DFT results

At the rev-vdW-DF2//r2SCAN+rVV10 level, an inhibitor layer of trimethylamine (bound by NMe3 → NMe3*) on a-Al₂O₃ slab with 7.2 surface OH per nm² (A = 1.11 nm² per cell) (remark: r2SCAN+rVV10 missed its lab check on layers' densities and losses; another form might fill its gaps; one patch of a glass that a learned potential made; the slab has a lower form; this layer may not form) shows a reaction energy per newly adsorbed molecule as the surface density rises from 0 to 0.9 molecules/nm² of -1.30 eV and a reaction energy per newly adsorbed molecule as the surface density rises from 0.9 to 1.8 molecules/nm² of 0.24 eV.
At the DD-r2SCAN level, N-site C in AlN (net spin moment: 2 μB for charge +1, 1 μB for charge 0) (remark: such values missed their lab check) shows a lattice relaxation energy in charge state +1, starting from the relaxed structure of charge state 0 of 0.79 eV, a Huang–Rhys factor in charge state +1, starting from the geometry of charge state 0 of 14, an energy of the effective phonon mode at charge +1, 1D configuration coordinate for the +1/0 transition of 50 meV, a lattice relaxation energy in charge state 0, starting from the relaxed structure of charge state +1 of 0.90 eV, a Huang–Rhys factor in charge state 0, starting from the geometry of charge state +1 of 14 and an energy of the effective phonon mode at charge 0, 1D configuration coordinate for the +1/0 transition of 57 meV.
According to transition-state theory on HSE06-D3(BJ)//r2SCAN+rVV10, the reaction O-H* + SiH2I2 → O-SiH2I* + HI at a full inhibitor layer of (dimethylamino)trimethylsilane (bound by SiMe3(NMe2) + H* → SiC3H9* + C2H7N; 0.7 per nm²) on SiOCH model surface of methylated a-SiO₂ (2.8 Si-CH₃/nm², 1.4 OH/nm²) (10 Pa gas pressure, 1.45 nm² cell) (remark: not checked against measurements; one patch of a glass that a learned potential made; the slab may have a lower form; with estimated vibrations) has an Arrhenius activation energy of the reaction from the adsorbed state at 400 °C of 1.44 eV, a log10 of the rate constant from the adsorbed state in s⁻¹ at 400 °C of 1.3, a log10(k_−1/s⁻¹) for the reverse step at 400 °C of 3.9, a log10 k_des (k_des in s⁻¹) for the gaseous product at 400 °C of 12.3 and a lg of the reactive collision probability at the surface at 400 °C of -10.7.
At the RPBE-D3(0) on r2SCAN+rVV10 geometries level, one Ar atom on free-standing monolayer h-BN with a four-atom hole (one N and its three neighbours) whose 6 rim atoms are replaced by O (remark: r2SCAN+rVV10 missed its lab check on the few such cases measured) shows a physisorption energy (negative if bound) of -0.090 eV.
At the ωB97M-V//ωB97X-D3(BJ) level, the gas-phase dissociative electron attachment e⁻ + TiF2(NMe2)2 → TiF2(NMe2)⁻ + NMe2 (remark: not checked against measurements; a ground state's spin is unsure) shows a thermodynamic threshold energy at 0 K of 2.50 eV.
According to RPBE//rev-vdW-DF2, the surface step cyclo[C(CH₂CH₃)(SiI)CHCHCHCH]* → cyclo[C(CH₂CH₃)(Si)CHCHCHCH]* + I* on the Ru/Si-terminated CsCl-type RuSi(110) surface (remark: close to its periodic image, so may depend on the cell's size; DFT didn't follow the whole path) has a transition-state energy relative to the adsorbed reactant of 0.49 eV.
According to LAK on r2SCAN geometries, an In atom (neighbours O at 2.15, 2.16, 2.17, 2.30 and 2.31 Å; H at 1.85 Å; nearest metal Ga at 3.12 Å; 1.85 Å from the defect) at an O vacancy holding two H (charge 0; as two H on metals; the missing O was bonded to 4 In; nearest metals In at 2.1 Å, In at 2.2 Å, In at 2.6 Å, In at 2.6 Å and In at 3.3 Å) in amorphous In-Ga-Zn oxide (In:Ga:Zn = 4:2:3) (remark: such values missed their lab check, which had only other elements; a learned potential made the glass; the sign means little, as η is near 1) has a C_Q (e²qQ/h) of ¹¹⁵In of -222 MHz and an asymmetry parameter η of the electric field gradient tensor of 0.94.
According to DFT-HSE06, an O vacancy with added F near the interface of HfO2/SiO2 on Si0.75Ge0.25(001) strained to Si (0.1 Å into the amorphous SiO2 from interface 1, the upper (001) face of Si0.75Ge0.25 against SiO2) (remark: one site in one model; shallow levels aren't counted) has an energetically favoured charge state with EF at the top of the Si₀.₇₅Ge₀.₂₅ valence band of 1 e and a thermodynamically stable charge state at EF = E_CBM in Si₀.₇₅Ge₀.₂₅ of -1 e.
At the RPBE level, a Mo monomer on Zr(0001) (remark: the same calculation in r2SCAN+rVV10 missed its lab check on metal adatoms; the program warned about an electronic state; functionals disagree on its spin; the slab's magnetism may be an artefact) shows an adsorption energy relative to the free atom (negative = bound) of -3.891 eV.
At the r2SCAN+rVV10 level, a shorted capacitor of polar (Pca21) ZrO2 (001) between Ta-ended TaN(111) electrodes (8 cation planes thick, rock-salt TaN strained to fit the film, abrupt single-domain model, polarization counted from cubic fluorite, at the interface that the polarization points away from) (remark: not checked against measurements; an electrode reconstructed) shows a surface density of contacts between the film's O and the electrode's Ta of 22.5 per nm², a length of the shortest contact between oxygen in the film and tantalum in the electrode of 2.12 angstrom, a mean separation of film O and electrode Ta atoms in contact across the interface of 2.18 angstrom, a surface density of contacts between the film's Zr and the electrode's Ta of 26.3 per nm², a length of the shortest contact between zirconium in the film and tantalum in the electrode of 2.95 angstrom and a mean separation of film Zr and electrode Ta atoms in contact across the interface of 3.51 angstrom.
At the transition-state theory on r2SCAN+rVV10 level, 1-octanethiol adsorbed on bare Mo(110) (1.54 nm² cell) shows an Arrhenius activation energy for molecular desorption (250 °C) of 2.54 eV, a log10 of the desorption prefactor of the molecularly adsorbed species in s⁻¹ at 250 °C of 19.8, a log10 k_des (k_des in s⁻¹) for desorption of the intact molecule at 150 °C of -10.4, a log10 k_des (k_des in s⁻¹) for desorption of the intact molecule at 250 °C of -4.6, a log10 k_des (k_des in s⁻¹) for desorption of the intact molecule at 350 °C of -0.7 and a log10 k_des (k_des in s⁻¹) for desorption of the intact molecule at 450 °C of 2.0.
According to r2SCAN+rVV10, HfCl4 adsorbed on clean (101̄0) surface of ruthenium (A = 0.92 nm² per cell) (remark: r2SCAN+rVV10's magnetism here may be an artefact) has a change in the surface-normal dipole moment per cell on adsorption, positive if its positive end is on the vacuum side of -0.01 e Å, an adsorption-induced work function change of 0.03 eV, a zero-point energy correction to the adsorption energy of 0.02 eV and a harmonic-limit adsorption entropy at 250 °C, 1 bar of -185 J/(mol K).
At the HSE06-D3(BJ)//r2SCAN+rVV10 level, the reaction NH3(g) → NH2* + H* (dissociative adsorption; NH2 goes to the Ga atom and H to the N atom) at two bonded surface atoms (bare Ga and bare N) on GaN(101̄0) surface without adsorbates (A = 1.32 nm² per surface cell) (remark: r2SCAN+rVV10 missed its lab check on barriers; a state may be no true minimum) shows a ΔE‡_rev of 1.20 eV.
At the rev-vdW-DF2//r2SCAN+rVV10 level, the reaction Ru(EtCp)(dmpd) → Ru(dmpd)* + EtCp* (Ru(EtCp)(dmpd) = (2,4-dimethylpentadienyl)(ethylcyclopentadienyl)ruthenium) at a full inhibitor layer of trimethoxy(propyl)silane (bound by Si(nPr)(OMe)3 → SiC5H13O2* + CH3O*; 1.7 per nm²) on bare TiN(100) (1.78 nm² cell) (remark: not checked against measurements; from a constrained structure, not a true saddle; its electronic state is in doubt) shows an energy barrier with respect to the adsorbed state of 3.52 eV.
According to CCSD(T)//ωB97X-D3(BJ), the gas-phase ion-pair formation e⁻ + MoCl4I → MoCl3I⁺ + Cl⁻ + e⁻ (remark: not checked against measurements; some of this molecule's thresholds have a large triples correction) has a thermodynamic threshold energy at 0 K of 6.83 eV.
According to r2SCAN+rVV10//rev-vdW-DF2, the cobalt (0001) surface with adsorbed CHC (in-plane cell area 0.85 nm²) (remark: not checked against measurements; its magnetic state may differ from rev-vdW-DF2's) has an E_f per adsorbate at 2.4 nm⁻² (average, referenced to CH₄(g) and H₂(g)) of 2.78 eV, an E_f per adsorbate at 3.5 nm⁻² (average, referenced to CH₄(g) and H₂(g)) of 2.80 eV, an E_f per adsorbate at 4.7 nm⁻² (average, referenced to CH₄(g) and H₂(g)) of 2.88 eV, an E_f per adsorbate at 5.9 nm⁻² (average, referenced to CH₄(g) and H₂(g)) of 3.20 eV, an E_f per adsorbate at 7.1 nm⁻² (average, referenced to CH₄(g) and H₂(g)) of 3.38 eV and an E_f per adsorbate at 8.2 nm⁻² (average, referenced to CH₄(g) and H₂(g)) of 3.56 eV.
According to DFT (LDA), Y/Nb co-substituted Pca2₁ ZrO₂ (Y on 3.12% of cation sites, Nb on 3.12% of cation sites) (zero stress, single Zr₃₀YNbO₆₄ SQS cell, homogeneous polarization switching with polar and spacer layers interchanged) (remark: not checked against measurements) has an energy difference between the reversed and initial states at fixed dopant positions of 0.0 meV per formula unit and a switched charge density along c divided by two (Ps) of 56.2 μC/cm².
According to DFT-PBEsol, Sc,F-codoped t-Hf₀.₅Zr₀.₅O₂ (P42/nmc) with 6.25% Sc on the cation sublattice and 3.12% F on the anion sublattice (zero stress, one Hf₁₅Zr₁₅Sc₂O₆₂F₂ special quasirandom structure (SQS)) (remark: the same calculation in r2SCAN+rVV10 missed its lab check) has a total energy relative to the ferroelectric orthorhombic phase (Pca21) of 53.3 meV per formula unit.
At the DFT-HSE06 level, V_O defect in amorphous In-Ga-Zn oxide, In/Ga/Zn = 1/2/1 (structure 2, 171 atoms per cell, EF = EC, μ = ½E(O₂)) (remark: a learned potential made the glass; not checked against measurements) shows an E_f at the most stable site (q = 0) of 2.53 eV.
At the CCSD(T)//PBE0-D3(BJ) level, the gas-phase reaction Se(NEt2)2 → Se(NHEt)(NEt2) + C2H4 (remark: not checked against measurements) shows a ΔH‡ (298 K), one step of 263.3 kJ/mol.
At the DFT-r2SCAN level, an O atom (bonded to 2 Ga and 1 Zn; 3.28 Å from the defect) at interstitial H (charge -1; as a hydroxyl; nearest metals Ga at 2.4 Å, In at 2.4 Å, Ga at 2.6 Å, Ga at 2.7 Å and Ga at 3.3 Å) in a-InGaZnO (In:Ga:Zn = 1:4:1) (remark: not checked against measurements; a learned potential made the glass; metals trap two of the electrons, and in HSE06 such forms are almost never as stable as charge +1; includes a lasting rearrangement of the glass; without the cell's charged background, about 0.2 eV higher per unit of positive charge; with the core hole its sign may differ) shows an initial-state ΔBE(O 1s) vs. the O mean in the defect-free film of 0.49 eV and an initial-state O 1s core-level shift (CLS) from the same atom's binding energy in the pristine structure of 0.28 eV.
At the transition-state theory on optB88-vdW//r2SCAN+rVV10 level, HCOOH adsorbed on bare W(110) (1.13 nm² cell, gas at 10 Pa) (remark: not checked against measurements) shows a log10 θeq of the intact molecule at 250 °C, neglecting reactions of 0.0.
At the r2SCAN on HSE06 geometries level, a substitutional Sc impurity in Si (charge 0, spin 1/2, about Cs symmetry, nucleus: Si with 3 Si at 2.32 Å and 1 Sc at 2.67 Å, with the most spin) (remark: sensitive to the k-mesh) shows a Voronoi spin population of the atom of 0.339 electrons.
At the rev-vdW-DF2 on r2SCAN+rVV10 geometries level, the reaction Si-O + H2O → Si-OH + H-O of one molecule with one Si-O bond in a-Hf₂Si₂O₅N₂ (one typical scissile bond of 1.59 Å, first coordination shell of the attacked Si: 4 O, of the leaving O: 1 Si and 1 Hf subtending 129°) (remark: not checked against measurements; a learned potential made the glass; other bonds change too; the search is unsure in glasses with a metal) shows a ΔE(free molecule + empty glass → pre-reaction complex) of 0.67 eV.
At the r2SCAN+rVV10 level, the reaction Si-C + HF → Si-F + H-C of one molecule with one Si-C bond in amorphous SiCN:H with a hydrogen content of 39 at.% (simulation cell Si₃₆N₂₂C₂₈H₅₄) (single site chosen for a low-energy transition state: bond length 1.92 Å, Si under attack with 2 N and 2 C neighbors, departing C with 1 H and 3 Si neighbors and angles to the bond of 93°, 102° and 146°) (remark: this method missed its lab check on reaction energies; the glass is a bond-switching model) shows a ΔG of reaction at 25 °C, 1 bar per gas of -1.23 eV, a ΔG of reaction at 400 °C, 1 bar per gas of -0.65 eV and a ΔG of reaction at 900 °C, 1 bar per gas of 0.11 eV.
At the RPBE//rev-vdW-DF2 level, cyclo[CCHCHCHCHCH] adsorbed on Rh(211) (remark: the same calculation in rev-vdW-DF2 missed its lab check) shows a formation energy w.r.t. CH₄(g) + H₂(g) of 7.08 eV.
At the r2SCAN-D4//PBE0-D3(BJ) level, the gas-phase reaction TeHMe → Te + CH4 (remark: not checked against measurements; the products need a change of spin) shows a ΔH‡ (298 K), one step of 162.0 kJ/mol.
According to DFT-HSE06, (C, O)-codoped wurtzite Al₀.₆₇Sc₀.₃₃N (2.08% and 2.08% of anion sites, respectively) (zero stress, one Al₃₂Sc₁₆CN₄₆O special quasirandom structure (SQS)) (remark: not checked against measurements) has a lattice constant a of 3.269 angstrom and a c of 4.979 angstrom.
At the r2SCAN+rVV10 level, the reaction 1/2 O2(g) → O(surface) on O-covered Ge(100) at 18.8 O atoms/nm², starting from the clean p(2×2) buckled-dimer surface (surface area of 1.28 nm² per cell) (remark: this method missed its lab check on metals; a rebuilt layer, which a real surface needn't reach) shows an average ΔE of reaction over the coverage range from zero to the present coverage of -2.74 eV and an incremental reaction energy, averaged from 12.5 per nm² up to this coverage of -2.65 eV.
According to ωB97M-V without VV10//ωB97X-D3(BJ), gaseous AlH3(NHMe2) (name: (dimethylamine)trihydridoaluminium) (remark: not checked against measurements) has a mean static electronic polarizability volume α′ of 10.2 Å³.
At the B2GP-PLYP-D3(BJ)//ωB97X-D3(BJ) level, MoHF₂⁻ formation by electron attachment to gas-phase MoHF₃ with loss of a neutral fluorine atom (remark: not checked against measurements) shows a thermodynamic threshold energy at 0 K of 3.87 eV.
At the r2SCAN ΔSCF level, Ti on Ga's site in zinc-blende GaAs [F-43m] (charge +1, atom: As with 1 Ti at 2.47 Å and 3 Ga at 2.49 Å, 2.5 Å from the defect) (remark: such values missed their lab check; one k-point can split like atoms by about 0.3 eV) shows an As 3d BE shift vs. pristine crystal of 0.12 eV, an initial-state term of ΔEB(As 3d) (defective minus perfect crystal) of 0.13 eV and a final-state term of the As 3d CLS (referenced to the defect-free bulk) of -0.01 eV.